Fe2Ir9Zn (No. 123) was studied in r²SCAN + spin-orbit coupling, where its Fe orbital moment for magnetization along the a axis equals 0.069 μB and its orbital contribution to the Fe magnetic moment with spins oriented along the c axis equals 0.077 μB.
Within r²SCAN + spin-orbit coupling, FeAl5 (No. 51) is found to have an orbital moment μL of Fe for b-axis magnetisation of 0.019 μB and an orbital contribution to the Fe magnetic moment with spins oriented along the c axis of 0.017 μB.